Ta/Rh(111) (single adatom, B step, triangular microfacet) | DFT (PBEsol) (remark: the same calculation in r2SCAN+rVV10 missed its lab check on barriers; the adatom is metastable, as it's lower once it enters or rearranges the surface; it may sink or react before it hops) | activation energy for adatom hopping on the upper terrace: 0.415 eV | edge-diffusion activation barrier at the lower step edge (hop mechanism): 0.521 eV | energy barrier for an adatom at the upper step edge to hop down to the lower terrace: 0.838 eV | Ehrlich-Schwoebel (ES) barrier, hopping mechanism, as descent saddle minus terrace saddle: 0.999 eV | Ea for step descent by exchange (initial state at the upper step edge): 0.045 eV | Ehrlich-Schwoebel (ES) barrier, exchange mechanism, as descent saddle minus terrace saddle: 0.206 eV
a single Ni adatom at a B step (with a triangular microfacet) of Hf(0001) | r2SCAN+rVV10 (remark: this method missed its lab check on barriers; the program warned about an electronic state; the slab's magnetism may be an artefact) | activation energy for adatom hopping on the upper terrace: 0.174 eV | Ehrlich-Schwoebel (ES) barrier, hopping mechanism, as descent saddle minus terrace saddle: 1.120 eV | Ehrlich-Schwoebel (ES) barrier, exchange mechanism, as descent saddle minus terrace saddle: 0.286 eV
Nb/W(110), single adatom at a close-packed step | r2SCAN+rVV10 (remark: this method missed its lab check on barriers; the slab's magnetism may be an artefact) | activation energy for adatom hopping on the upper terrace: 0.658 eV | edge-diffusion activation barrier at the lower step edge (hop mechanism): 0.726 eV | energy barrier for an adatom at the upper step edge to hop down to the lower terrace: 1.977 eV | Ehrlich-Schwoebel (ES) barrier, hopping mechanism, as descent saddle minus terrace saddle: 1.814 eV | Ea for step descent by exchange (initial state at the upper step edge): 1.467 eV | Ehrlich-Schwoebel (ES) barrier, exchange mechanism, as descent saddle minus terrace saddle: 1.305 eV
single Al adatom at a B-type step on Al(111) with Zn in every other edge site | DFT (PBEsol) (remark: the same calculation in r2SCAN+rVV10 missed its lab check on barriers; the adatom is metastable, as it's lower once it enters or rearranges the surface; the added element's arrangement is assumed) | activation energy for adatom hopping on the upper terrace: 0.110 eV | edge-diffusion activation barrier at the lower step edge (hop mechanism): 0.382 eV | energy barrier for an adatom at the upper step edge to hop down to the lower terrace: 0.153 eV | Ehrlich-Schwoebel (ES) barrier, hopping mechanism, as descent saddle minus terrace saddle: 0.043 eV | Ea for step descent by exchange (initial state at the upper step edge): 0.205 eV | Ehrlich-Schwoebel (ES) barrier, exchange mechanism, as descent saddle minus terrace saddle: 0.095 eV
Bi/Ta(110), single adatom at a close-packed step | DFT (PBEsol) (remark: the same calculation in r2SCAN+rVV10 missed its lab check on barriers) | activation energy for adatom hopping on the upper terrace: 0.311 eV | edge-diffusion activation barrier at the lower step edge (hop mechanism): 0.500 eV | energy barrier for an adatom at the upper step edge to hop down to the lower terrace: 0.889 eV | Ehrlich-Schwoebel (ES) barrier, hopping mechanism, as descent saddle minus terrace saddle: 0.651 eV | Ea for step descent by exchange (initial state at the upper step edge): 0.973 eV | Ehrlich-Schwoebel (ES) barrier, exchange mechanism, as descent saddle minus terrace saddle: 0.734 eV
Nb/Ni(100), single adatom at a close-packed step | RPBE (remark: the same calculation in r2SCAN+rVV10 missed its lab check on barriers; the adatom is metastable, as it's lower once it enters or rearranges the surface) | activation energy for adatom hopping on the upper terrace: 0.941 eV | edge-diffusion activation barrier at the lower step edge (hop mechanism): 0.450 eV | energy barrier for an adatom at the upper step edge to hop down to the lower terrace: 1.672 eV | Ehrlich-Schwoebel (ES) barrier, hopping mechanism, as descent saddle minus terrace saddle: 0.930 eV | Ea for step descent by exchange (initial state at the upper step edge): 0.393 eV | Ehrlich-Schwoebel (ES) barrier, exchange mechanism, as descent saddle minus terrace saddle: -0.349 eV
single Co adatom at a square-microfacet (A-type) step on the Pd(111) surface | RPBE (remark: the same calculation in r2SCAN+rVV10 missed its lab check on barriers; the adatom is metastable, as it's lower once it enters or rearranges the surface; the slab's magnetism may be an artefact) | activation energy for adatom hopping on the upper terrace: 0.115 eV | edge-diffusion activation barrier at the lower step edge (hop mechanism): 0.543 eV | energy barrier for an adatom at the upper step edge to hop down to the lower terrace: 0.523 eV | Ehrlich-Schwoebel (ES) barrier, hopping mechanism, as descent saddle minus terrace saddle: 0.476 eV | Ea for step descent by exchange (initial state at the upper step edge): 0.108 eV | Ehrlich-Schwoebel (ES) barrier, exchange mechanism, as descent saddle minus terrace saddle: 0.061 eV
Nb/Cu(100), single adatom at a close-packed step | DFT (PBEsol) (remark: the same calculation in r2SCAN+rVV10 missed its lab check on barriers; the adatom is metastable, as it's lower once it enters or rearranges the surface; functionals disagree on its spin) | activation energy for adatom hopping on the upper terrace: 0.661 eV | edge-diffusion activation barrier at the lower step edge (hop mechanism): 0.364 eV | energy barrier for an adatom at the upper step edge to hop down to the lower terrace: 1.360 eV | Ehrlich-Schwoebel (ES) barrier, hopping mechanism, as descent saddle minus terrace saddle: 0.844 eV | Ea for step descent by exchange (initial state at the upper step edge): 0.293 eV | Ehrlich-Schwoebel (ES) barrier, exchange mechanism, as descent saddle minus terrace saddle: -0.223 eV
Al/Ir(111) (single adatom, B step, triangular microfacet) | DFT (PBEsol) (remark: the same calculation in r2SCAN+rVV10 missed its lab check on barriers) | activation energy for adatom hopping on the upper terrace: 0.264 eV | edge-diffusion activation barrier at the lower step edge (hop mechanism): 0.307 eV | energy barrier for an adatom at the upper step edge to hop down to the lower terrace: 0.321 eV | Ehrlich-Schwoebel (ES) barrier, hopping mechanism, as descent saddle minus terrace saddle: 0.054 eV | Ea for step descent by exchange (initial state at the upper step edge): 0.755 eV | Ehrlich-Schwoebel (ES) barrier, exchange mechanism, as descent saddle minus terrace saddle: 0.488 eV
single Al adatom at a square-microfacet (A-type) step on the Zr(0001) surface | RPBE (remark: the same calculation in r2SCAN+rVV10 missed its lab check on barriers; the program warned about an electronic state; the slab's magnetism may be an artefact) | activation energy for adatom hopping on the upper terrace: 0.121 eV | energy barrier for an adatom at the upper step edge to hop down to the lower terrace: 1.090 eV | Ea for step descent by exchange (initial state at the upper step edge): 0.169 eV
single Zn adatom at a square-microfacet (A-type) step on the Co(0001) surface | r2SCAN+rVV10 (remark: this method missed its lab check on barriers) | activation energy for adatom hopping on the upper terrace: 0.030 eV | edge-diffusion activation barrier at the lower step edge (hop mechanism): 0.155 eV | energy barrier for an adatom at the upper step edge to hop down to the lower terrace: 0.502 eV | Ehrlich-Schwoebel (ES) barrier, hopping mechanism, as descent saddle minus terrace saddle: 0.420 eV | Ea for step descent by exchange (initial state at the upper step edge): 0.523 eV | Ehrlich-Schwoebel (ES) barrier, exchange mechanism, as descent saddle minus terrace saddle: 0.441 eV
Rh/Pt(100), single adatom at a close-packed step | DFT (PBEsol) (remark: the same calculation in r2SCAN+rVV10 missed its lab check on barriers; functionals disagree on its spin) | activation energy for adatom hopping on the upper terrace: 1.194 eV | edge-diffusion activation barrier at the lower step edge (hop mechanism): 0.840 eV | energy barrier for an adatom at the upper step edge to hop down to the lower terrace: 1.431 eV | Ehrlich-Schwoebel (ES) barrier, hopping mechanism, as descent saddle minus terrace saddle: 0.209 eV | Ea for step descent by exchange (initial state at the upper step edge): 0.863 eV | Ehrlich-Schwoebel (ES) barrier, exchange mechanism, as descent saddle minus terrace saddle: -0.359 eV